DFT results

Within RPBE//rev-vdW-DF2, MoOCl4 adsorbed on Mo(321) (remark: the same calculation in rev-vdW-DF2 missed its lab check) is found to have a ΔE_ads (negative for stable adsorption) of -4.65 eV and a formation energy w.r.t. Mo(s) + HCl(g) + H2O(g) + H2(g) of -5.33 eV.

An inhibitor layer of N,N-dimethylaniline (bound by PhNMe2 → C8H10N* + ½ H2) on bare W(110) (1.48 nm² cell) was studied in optB88-vdW//r²SCAN+rVV10 (remark: r2SCAN+rVV10 missed its lab check on layers' densities and losses; its electronic state is in doubt), where its stepwise reaction energy per added molecule for a coverage increase from 2 to 2.7 molecules/nm² equals 1.08 eV.

HBr adsorbed on clean Si(100)-(2×2), primitive cell, buckled dimers (coverage 0.85 per nm², reacted: split into Br (on Si) and H (on Si), 1 Br-H bond opened) was studied in rev-vdW-DF2//r²SCAN+rVV10 (remark: the same calculation in r2SCAN+rVV10 missed its lab check), where its reactive adsorption energy E_ads vs. gas-phase adsorbate (more negative = stronger binding) equals -2.74 eV.

Within HSE06 on r²SCAN geometries, an O atom (bonded to 2 In and 1 Ga at 1.79 to 2.17 Å) in glassy InGaZnO4 (pristine structure from quench run 4) (remark: such values missed their lab check; a learned potential made the glass) is found to have a ¹⁷O NMR quadrupolar coupling parameter C_Q of 3.92 MHz.

the gas-phase dissociation BHMeCl → BMeCl + H was studied in r²SCAN-D4//ωB97X-D3(BJ) (remark: not checked against measurements), where its D_0 equals 4.20 eV.

The model's 6 Si atoms bonded to two O and two Si in the Si0.75Ge0.25 in a stack of HfO2/SiO2/Si0.75Ge0.25(001) (channel strained to Si) was studied in PBEsol on HSE06 geometries (remark: atoms' shifts narrowly missed their lab check; one small model of the interface; the alloy is an ordered stand-in; the frozen core made Si's shifts 12% too large in test molecules), where its average Si 2p binding-energy shift in the initial-state approximation, referenced to the mean of the silicon atoms inside the Si0.75Ge0.25 equals 0.90 eV, its lowest initial-state contribution to the silicon 2p chemical shift from the mean peak position inside the Si0.75Ge0.25 equals 0.66 eV and its highest initial-state contribution to the Si 2p XPS shift from the mean line inside the Si0.75Ge0.25 equals 1.18 eV.

Within HSE06 on r²SCAN geometries, an O atom (bonded to 1 In, 1 Ga and 1 Zn; 2.84 Å from the defect) at an O vacancy holding one H (charge +1; as H on metal; the missing O was bonded to 2 Ga and 1 Zn; nearest metals Ga at 1.9 Å, Zn at 1.9 Å, Ga at 2.4 Å, Ga at 3.7 Å and Zn at 3.9 Å) in amorphous In-Ga-Zn oxide (In:Ga:Zn = 1:3:2) (remark: such values missed their lab check; a learned potential made the glass) is found to have a ¹⁷O NMR quadrupolar coupling parameter C_Q of 5.54 MHz.

Within transition-state theory on r²SCAN+rVV10, the reaction Hf-O + CH3OH → Hf-OCH3 + H-O of one molecule with one Hf-O bond in amorphous HfO2 (at one 2.17 Å bond picked as typical, with the attacked Hf bonded to 7 O, and the leaving O to 4 Hf at angles of 101°, 106° and 130° to the bond) (remark: not checked against measurements; a learned potential made the glass; other bonds change too; may be several orders of magnitude too high; the search is unsure in glasses with a metal; the attacked bond doesn't fully break; a higher saddle may lie on the way; no tunnelling or back reaction) is found to have a log10 of the first-order rate constant in s⁻¹ at 25 °C for a molecule adjacent to the bond of -3.1 and a log10 per-bond rate (s⁻¹, equilibrated with 1 bar of gas, 25 °C) of -53.6.

Within DD-PBE0, interstitial chlorine in amorphous In2O3 (E_F − E_CBM = 0, Δμ = 0 with respect to ½Cl2) (remark: a learned potential made the glass; not checked against measurements) is found to have a site-to-site variation (standard deviation) of ΔH_f for the defect with charge -1 of 0.44 eV.

O on N's site in β-Si3N4 (space group P63/m) (2c (on the threefold axis) N site, charge +1, no free-carrier scattering, 1e20 defects/cm³) was studied in r²SCAN + T-matrix and Boltzmann transport (remark: this method missed its lab check on dopants that give free carriers; the defect's scattering is probably a little low; this method makes the pure crystal's conductivity far too high), where its mean phonon-defect scattering rate τ⁻¹ at 2 THz from the force-constant perturbation V_K alone equals 0.020 ns⁻¹, its mean phonon-defect scattering rate τ⁻¹ at 3 THz from the force-constant perturbation V_K alone equals 0.36 ns⁻¹, its mean phonon-defect scattering rate τ⁻¹ at 4 THz from the force-constant perturbation V_K alone equals 0.31 ns⁻¹, its mean phonon-defect scattering rate τ⁻¹ at 6 THz from the force-constant perturbation V_K alone equals 3.6 ns⁻¹, its mean phonon-defect scattering rate τ⁻¹ at 8 THz from the force-constant perturbation V_K alone equals 13 ns⁻¹ and its mean phonon-defect scattering rate τ⁻¹ at 12 THz from the force-constant perturbation V_K alone equals 19 ns⁻¹.

Within PBE0-D3(BJ)//ωB97X-D3(BJ), electron-impact ion-pair formation from gas-phase TiOI2 giving TiI2⁺ and O⁻ (remark: not checked against measurements) is found to have a thermochemical reaction threshold ΔE(0 K) of 12.69 eV.

the gas-phase reaction Al(CH3)2Cp → Al(CH3)2 + Cp was studied in r²SCAN+rVV10//PBE0-D3(BJ) (remark: not checked against measurements), where its ΔH_298K of reaction equals 320.9 kJ mol⁻¹.

an N dangling bond (backed by three Ga) with added H near the interface of Al2SiO5 on GaN(0001) (in the GaN, 1.2 Å away from interface 2 with Al2SiO5, nitrogen face (000-1)) was studied in DFT-r2SCAN (remark: one site in one model; a lower structure may be missing; not checked against measurements), where its binding energy (positive if bound) relative to interstitial H 5.1 Å into the GaN (Fermi level at the VBM of GaN) equals 2.40 eV, its binding energy (positive if bound) relative to interstitial H 5.1 Å into the GaN (Fermi level at mid-gap of GaN) equals 3.53 eV and its binding energy (positive if bound) relative to interstitial H 5.1 Å into the GaN (Fermi level at the CBM of GaN) equals 3.15 eV.

a threefold-coordinated Ge defect (bonded to three Ge) to which Cl is added, near the interface of Al2O3 on (001)-oriented Ge (0.5 Å from the bottom Al2O3/Ge(001) interface (interface 2), on the Ge side) was studied in HISS (remark: one site in one model; shallow levels aren't counted; a lower structure may be missing), where its stable charge state throughout the Ge band gap equals 0.00 e.

Within r²SCAN on HSE06 geometries, the Li_i–V_Si center in alpha-quartz SiO2 (-2 charge state, S = 1/2, symmetry close to C1) (remark: HSE06, which gave the structure, may spread the hole too far) is found to have a net unpaired spin on all lithium atoms combined of -0.01 electrons, a net unpaired spin on all oxygen atoms combined of 0.99 electrons and a net unpaired spin on all silicon atoms combined of 0.01 electrons.

the gas-phase reaction As(OH) → As + OH was studied in a collision-limit estimate on CCSD(T)//PBE0-D3(BJ) (remark: not checked against measurements), where its log10(k∞,max/s⁻¹) at 200 °C equals -17.9, its log10(k∞,max/s⁻¹) at 300 °C equals -12.1 and its log10(k∞,max/s⁻¹) at 400 °C equals -8.0.

a shorted capacitor of polar (Pca21) Hf0.5Zr0.5O2 (001) between Mo(110) electrodes (8 cation planes thick, ordered alloy, bcc Mo strained to fit the film, abrupt single-domain model, polarization counted from cubic fluorite, with 1/2 O added and 1/2 H added for each outermost cation at its top interface, polarized away from the top interface) was studied in TASK on r²SCAN+rVV10 geometries (remark: not checked against measurements), where its out-of-plane E-field in the film (negative if depolarizing) equals -2.6 MV/cm.

Within DFT-r2SCAN, B trapped at a vacancy of Al in RuAl (space group Pm-3m) (B next to 8 Ru and 6 Al) (remark: not checked against measurements; the lone vacancy reconstructs, with one Ru atom moved from its own site to a site of Al) is found to have a vacancy trapping energy of interstitial boron neglecting zero-point energy (positive when trapping is favorable) of 2.51 eV and an interstitial B–vacancy binding energy including zero-point energy (positive = attractive) of 2.61 eV.

Within RPBE on rescaled r²SCAN geometries, the bound B–vacancy pair, with the vacancy on the N site, in TiN (space group Fm-3m, No. 225) (boron with 6 Ti in its first coordination shell) (remark: not checked against measurements) is found to have a vacancy trapping energy of interstitial boron neglecting zero-point energy (positive when trapping is favorable) of 4.86 eV and a B–vacancy binding energy (relative to interstitial B, positive for attraction, with r2SCAN ZPE correction) of 4.86 eV.

A C atom (bonded to 2 H, C and S) of intact adsorbed HexSH on Ru(0001) surface with a 1/4 ML p(2×2) oxygen adlayer in hcp hollow sites (adsorbate coverage of 0.99 per nm²) was studied in r²SCAN on r²SCAN+rVV10 geometries, where its Bader charge on C in the ground state equals -0.10 e, its Q_Bader of C (final state, incl. core-hole charge) equals -1.08 e and its Bader electrons gained by the adsorbate upon core-hole creation (overestimates the charge transfer) equals 0.56.

Within rev-vdW-DF2, solid Rh(C15H23Si2)(cod) (C15H23Si2 has SMILES C[Si](C)(C)c1cc([Si](C)(C)C)[c-]2ccccc12) (molecular crystal, SG P21/c, 4 f.u./primitive cell, hypothetical packing modeled on the Co analog) is found to have an average length of the Rh–C bonds of 2.211 Å, a nearest H–H distance between neighbouring molecules of 2.10 Å, a shortest intermolecular C···H distance of 2.71 Å and a nearest C–C distance between neighbouring molecules of 3.43 Å.

a random zinc-blende Ga0.5Al0.5Sb alloy was studied in DFT-r2SCAN, where its average Bader charge on Al equals 1.83 e, its average Bader charge on Ga equals 0.39 e and its average Bader charge on Sb equals -1.11 e.

H2 on the Si-terminated (110) surface of Mo5Si3 was studied in rev-vdW-DF2, where its r(H–H) within the adsorbate equals 0.75 Å.

The initial uptake of bis(ethylbenzene)molybdenum after the inhibitor acetylacetone (enol) (100 Pa; a layer with a one-molecule gap in each cell wherever it stays) on bare Mo(110) versus amorphous Si3N4 with surface densities of 4.3 nm⁻² NH2 and 4.3 nm⁻² NH (10 Pa precursor partial pressure) was studied in transition-state theory on rev-vdW-DF2//r²SCAN+rVV10 (no better than guessing on published processes) (remark: this method missed its lab check on sticking probabilities; first steps on ideal surfaces, not a film's selectivity; one patch of a glass that a learned potential made; the slab has a lower form; this approach missed its lab check on selectivity; uptake on Mo(110) may be too high; uptake on Si3N4 is rough), where its log10(R_Mo(110)/R_Si3N4) for uptake at 150 °C equals 14.2, its log10(R_Mo(110)/R_Si3N4) for uptake at 250 °C equals 11.7 and its log10(R_Mo(110)/R_Si3N4) for uptake at 350 °C equals 9.9.